At the LDA (VWN) level, In2NP (space group P-3m1, no. 164) shows a density of states within about 0.2 eV of the Fermi level of 0.411 states/eV per atom and a mean Fermi velocity of 6.631 10⁵ m/s.